First-principles data

RbCdRuBr6 [C2] / r²SCAN+rVV10 shifted to the HSE06 gap / calculated absorption edge offset above E_g: 0.04 eV / optical absorption edge at 10 μm⁻¹ (direct transitions only): 2.17 eV / direct absorption coefficient at 589 nm: 6.3 per μm / ideal solar cell efficiency for a 0.5 μm thick absorber with direct absorption only: 12.9 %
ErReB4 [Pbam] / r²SCAN / C11: 526 GPa / C12: 113 GPa / C13: 110 GPa / C22: 526 GPa / C23: 115 GPa / C33: 485 GPa
C36H36Fe2O2S2Sn [P1] / r²SCAN+rVV10 / heat of formation: -0.01 eV/atom
Mg6Ga5Al [Immm] / r²SCAN (remark: metallic, and in good metals electrons carry most of the heat) / K/G: 1.87 / longitudinal sound velocity: 4.95 km s⁻¹ / shear-wave speed c_s: 2.77 km s⁻¹ / Debye velocity: 3.08 km s⁻¹ / Debye temperature: 347 K / minimum lattice thermal conductivity κ_min: 0.84 W/m-K
LiCa4Ag3 [Pmm2] / r²SCAN / bare conduction-electron plasma energy E_p: 4.20 eV / minimum principal-axis bare plasma energy ħω_p,min: 3.85 eV / lowest bulk plasmon energy: 4.08 eV / above-plasmon transparency window width: 0.00 eV / localized surface plasmon resonance quality factor −ε_1/ε_2 at 633 nm: 1.9 / fraction of incident sunlight absorbed by an opaque specimen: 23 %
CuSeO3 [C2/m] / r²SCAN+rVV10 shifted to the HSE06 gap / index of refraction at 589 nm for light polarized 56° from the c-axis: 1.92 / refractive index at 589 nm for light polarized at 27° to a: 2.00 / n (E ∥ b, λ = 589 nm): 2.11
C5H3N3O5 [Pna21] / r²SCAN+rVV10 / C 2p orbital occupancy per atom: 2.4 / mean energy of the filled carbon 2p states measured from the valence band edge: -5.40 eV / H 1s orbital occupancy per atom: 0.6 / mean energy of the filled hydrogen 1s states measured from the valence band edge: -6.58 eV / O 2p orbital occupancy per atom: 4.4 / mean energy of the filled oxygen 2p states measured from the valence band edge: -3.13 eV
BiMnO(PO4) [P-1] / r²SCAN+U / largest local spin moment inside an integration sphere: 4.21 μ_B